## bare Cu(111), reaction [C6H6N]* + SiH2(NEt2)2 → NEt2* + [C6H6N]SiH2(NEt2) (SiH2(NEt2)2 = bis(diethylamino)silane) at a full inhibitor layer of aniline (bound by aniline → C6H6N* + ½ H2; 5.4 per nm²), 1.48 nm² cell
rev-vdW-DF2//r2SCAN+rVV10 results
remark: not checked against measurements; a higher saddle may lie on the way; a surface atom is drawn up, over an unknown barrier; an unconfirmed saddle; the top may be a constrained point on the way into the layer
ΔE$_{TS}$ (vs. separated reactants): 2.08 eV
activation energy from the adsorbed state: 2.58 eV

## bare TiN(100), MoCl5 adsorbed on a full inhibitor layer of methanesulfonic acid (bound by MeSO3H → CH3SO3* + ½ H2; 5.6 per nm²), less one molecule per cell,, 1.78 nm² cell
r2SCAN+rVV10 results
remark: not checked against measurements; the adsorbed precursor is ionized, so this holds only at about one per cell
non-dissociative adsorption energy (negative if bound): -1.61 eV

## clean (0001) surface of ruthenium, H2 adsorbed on a full inhibitor layer of CF3COOH (bound by CF3COOH → C2O2F3* + ½ H2; 6.3 per nm²), 1.57 nm² cell
r2SCAN+rVV10 results
remark: this method missed its lab check on layers' densities and losses
non-dissociative adsorption energy (negative if bound): -0.63 eV

## amorphous HfO2 with 6.7 OH per nm², tetrakis(dimethylamido)hafnium adsorbed on a full inhibitor layer of dichlorodimethylsilane (bound by SiMe2Cl2 + H* → SiC2H6Cl* + HCl; 3.3 per nm²), less one molecule per cell,, 1.19 nm² cell, gas at 10 Pa
transition-state theory on HSE06-D3(BJ)//r2SCAN+rVV10 results
remark: not checked against measurements; one patch of a glass that a learned potential made; with estimated vibrations
log10 of the equilibrium fractional coverage by the intact molecule at 250 °C, ignoring reactions: -7.7

## Si$_{0.5}$Ge$_{0.5}$(100) terminated with OH on the Si atom and H on the Ge atom of every dimer, on alternate sides of the row, reaction Ge-H* + MoCl5 → Ge-MoCl4* + HCl at a full inhibitor layer of (dimethylamino)trimethylsilane (bound by SiMe3(NMe2) + H* → SiC3H9* + C2H7N; 3.3 per nm²), less one molecule per cell,, 1.22 nm² cell, gas at 10 Pa
transition-state theory on rev-vdW-DF2//r2SCAN+rVV10 results
remark: not checked against measurements; an electron may have moved between the precursor and the surface; from a constrained structure, not a true saddle; one random arrangement of the alloy; with estimated vibrations
log10 of the first-order rate constant for reaction of the adsorbed species, in s⁻¹, at 400 °C: -0.8

## bare W(110), tetraisopropoxohafnium adsorbed on a full inhibitor layer of butanethiol (bound by BuSH → C4H9S* + ½ H2; 6.1 per nm²), less one molecule per cell,, 1.48 nm² cell, gas at 10 Pa
transition-state theory on optB88-vdW//r2SCAN+rVV10 results
remark: not checked against measurements; the reference layer relaxed to a lower form; with estimated vibrations
log10 of the equilibrium fractional coverage by the intact molecule at 250 °C, ignoring reactions: -6.8

## hydroxylated m-ZrO$_{2}$($\bar{1}$11) with 4.5 × 10¹⁴ bridging OH/cm², reaction O-H* + Ru(EtCp)(dmpd) → O-Ru(EtCp)* + Hdmpd (Ru(EtCp)(dmpd) = (2,4-dimethylpentadienyl)(ethylcyclopentadienyl)ruthenium), 1.33 nm² cell, gas at 10 Pa
transition-state theory on r2SCAN+rVV10 results
remark: this method missed its lab check on sticking probabilities
Arrhenius E$_{a}$ of the reaction from the adsorbed state at 250 °C: 1.45 eV
log10(ν / s⁻¹) of the reaction out of the adsorbed state at 250 °C: 14.2
log10 of the first-order rate constant for reaction of the adsorbed species, in s⁻¹, at 250 °C: 0.2
log10 k$_{r}$ (reverse reaction, k$_{r}$ in s⁻¹) at 250 °C: 5.6
base-10 logarithm of the reactive sticking coefficient, 250 °C: -8.9

## bare Si0.5Ge0.5(100), with buckled dimers (p(2×2)) versus amorphous SiO2 with 4.1 OH per nm², initial uptake of SiCl4 with no inhibitor, precursor at 10 Pa
transition-state theory on rev-vdW-DF2//r2SCAN+rVV10 (no better than guessing on published processes) results
remark: this method missed its lab check on sticking probabilities; first steps on ideal surfaces, not a film's selectivity; one patch of a glass that a learned potential made; the limits are for a further step that takes 1 s or no time; the reference surface relaxed to a lower form; the slab has a lower form; this approach missed its lab check on selectivity; uptake on bare SiGe is rough
upper bound on log10 of the uptake rate ratio of bare SiGe to SiO$_{2}$ at 600 °C: 4.2